First-principles data

- wurtzite AlN in P63mc, Mg on Al's site next to Mg on Al's site, charge +1, spin 3/2, about C1 symmetry, nucleus: Mg with 4 N at 1.97 to 2.13 Å, part of the defect, 2.05 Å from the atom with the most spin: DD-PBE0 on HSE06 geometries (remark: the isotropic part lacks core polarization) isotropic ²⁵Mg hyperfine coupling a 5.04 MHz, axial ²⁵Mg hyperfine coupling b (A∥ = a + 2b) -0.72 MHz
- non-crystalline InGaZnO₄, reaction In-O + NH3 → In-NH2 + H-O of one molecule with one In-O bond, typical 2.19 Å In–O bond, attacked In bonded to 6 O, leaving O to 4 In at angles 108°, 112°, 139° to the bond, transition state: r²SCAN+rVV10 (remark: a learned potential made the glass; the attacked bond doesn't fully break) imaginary wavenumber with the rest of the glass held still 274 cm-1, distance from the attacked In to the leaving O 2.68 Å, distance from the attacked In to the molecule's N 2.17 Å, distance from the molecule's N to the transferred H 1.33 Å, distance from the leaving O to the transferred H 1.10 Å
- HfSi2 in Cmcm, free-standing 0.47 nm thick (110) film, 8 atomic layers, both faces Si-terminated and cut 0.38 Å above the next Si layer, 300 K, current along [001]: RPBE on rescaled r²SCAN geometries (remark: not checked against measurements) ballistic conductance per width 4.12 G₀/nm, ballistic conductance per cross-sectional area 0.668 ×10¹⁵ S/m², ratio to the bulk's ballistic conductance per area 1.56, ratio to the bulk's conductivity (at the same constant relaxation time) 1.28
- Mo in Im-3m, Ru-N pair (Ru on Mo's site and interstitial N), 108-site supercell, 3.55 Å apart, sharing 2 host neighbours, N beside 6 Mo: r²SCAN (remark: not checked against measurements; the interaction reaches far, so further shells and periodic images may matter) binding energy (positive if they attract) 0.086 eV
- the reaction Rh(acac)(cod)* → Rh(CH3C(O)CHC(CH2)O)(cod)* + H* on Rh(211) precovered with 11.2 H per nm², 1.78 nm² cell, acac: acetylacetonate, cod: 1,5-cyclooctadiene: RPBE//rev-vdW-DF2 (remark: the reactant is unbound in this method, so this means little) activation barrier from the adsorbed reactant 0.24 eV
- Si(111) with one F bonded to every outermost Si atom, etch step (*Si)SiF3 + Cl(g) → *Si• + SiClF3(g) (Cl• breaking the last Si-Si back bond; once the site has reacted with 2 F2), cell area 1.15 nm²: transition-state theory on r²SCAN+rVV10 (remark: this method missed its lab check on barriers; an adsorbed atom starts beneath the surface; semilocal DFT tends to lower or remove radicals' barriers) log10 of the rate constant of crossing the barrier in s⁻¹ (from the adsorbed state, 25 °C) 10.2
- Ta(CH₃)₃Cl₂ adsorbed on Ta-precovered (17.9 nm⁻²) Al-terminated Al₃Ta(110), A = 1.4 nm²: rev-vdW-DF2 (remark: it may split as it lands) net Bader charge on the adsorbate -1.70 e, work function change on adsorption 0.05 eV, highest harmonic wavenumber of the adsorbate 2984 cm-1
- NbAl₃ (niobium trialuminide) in I4/mmm, D0_22, constant P = 4 GPa, tension ∥ [001], other stress components relaxed, stress and strain relative to the hydrostatically compressed cell: r²SCAN (remark: past the first instability in r2SCAN) strain enthalpy (at 32.5% tensile strain) 833.5 meV/atom
- Ge solute at the (101̄3)[12̄10] symmetrical tilt grain boundary in hcp Ru, 1 solute atom per 0.67 nm²: r²SCAN (remark: this method missed its lab check) segregation energy from a substitutional site in bulk Ru (negative if bound) (most stable site) -0.77 eV
- Ti diffusion along the Σ19 (331)[1-10] symmetric tilt grain boundary in fcc Al: RPBE (remark: the same calculation in r2SCAN missed its lab check) activation energy including any defect formation (along [1-10]) 1.11 eV, activation energy including any defect formation (along [11-6]) 1.45 eV, activation energy in the easiest direction minus the bulk's -0.95 eV, activation energy in the easiest direction minus the bulk's, plus the segregation energy -0.98 eV
- amorphous InGaZnO_x (In/Ga/Zn molar ratio 5/1/6), O atom (of a hydroxyl; neighbours Zn at 1.98 Å (which has 4 O), Zn at 2.15 Å (4 O), In at 2.16 Å (5 O); H at 0.979 Å; 0.98 Å from the defect) at interstitial H (charge -1; as a hydroxyl; nearest metals Zn at 2.3 Å, Zn at 2.4 Å, Zn at 2.5 Å, In at 2.9 Å and Zn at 2.9 Å): r²SCAN (remark: such values missed their lab check; a learned potential made the glass; it may ionize in a larger cell; metals trap two of the electrons, and in HSE06 such forms are almost never as stable as charge +1; includes a lasting rearrangement of the glass) quadrupole coupling C_Q of ¹⁷O -5.65 MHz, field-gradient asymmetry η 0.66
- clean Cu₂O(111), surface Cu atom (bonded to 2 H and O, and to C of the adsorbate; 0.6 Å below the adsorbate-free surface's top heavy atom) beside reacted AlMe2(OiPr) (split into C4H10AlO (on Cu and O) and CH3 (on O)), at a coverage of 0.81/nm²: PBEsol ΔSCF on r²SCAN+rVV10 geometries (remark: its lab check passed, but had no case like this; another termination may be more stable; the surface is metastable, as it has a lower form; includes a rearrangement of the slab; other products may be lower; less sure for a transition metal in a compound) core-level Cu 2p3/2 binding-energy shift (relative to the substrate's own line) 0.59 eV
- LiF(100) slab, ligand transfer F* + CH3COCl → Cl* + CH3COF, which hands Cl to a top Li atom (originally bonded to 5 F), cell area 1.18 nm²: HSE06-D3(BJ)//r²SCAN+rVV10 (remark: not checked against measurements) adsorption energy before reaction (negative if bound) -0.50 eV, reaction energy (from the separated reactants to the separated products) -0.06 eV, reaction energy (from the separated reactants to the adsorbed products, before desorption) -0.56 eV, desorption energy of the gaseous product 0.50 eV
- non-crystalline In-Zn oxide of metal composition In:Zn = 5:1, O atom (neighbours In at 2.08 Å (which has 5 O), In at 2.14 Å (6 O), In at 2.21 Å (6 O), In at 2.30 Å (6 O)), undefected host, quenched structure no. 5: HSE06 ΔSCF on r²SCAN geometries (remark: not checked against measurements; a learned potential made the glass) core-level O 1s binding-energy shift (relative to its element's mean in the defect-free film) 0.22 eV
- isolated Mn adatom on Au(111) under 3% biaxial tensile strain: r²SCAN+rVV10 distance to the nearest Au atom (at its lowest site) 2.55 Å, height above the clean surface's outermost atom (at its lowest site) 1.62 Å, Bader charge (at its lowest site) 0.88 e, magnitude of its Hirshfeld spin moment (at its lowest site) 4.72 μB, energy in the hcp hollow less that in the fcc hollow -0.007 eV
- bare C54-TiSi2(001), C atom (bonded to H, N and 2 C; one of 2 alike) of intact adsorbed SiH3(NiPr2), coverage 0.64 per nm²: PBEsol ΔSCF on r²SCAN+rVV10 geometries (remark: not checked against measurements; the thin slab distorts; the surface is metastable, as it has a lower form; a bond of the surface opens; the hole is probably overscreened in this small cell; a charge-transfer final state, so the main line may lie higher) core-level C 1s binding-energy shift (relative to C bonded to H, N and 2 C in gaseous SiH3(NiPr2), after adding the adsorbate-free surface's work function) -1.41 eV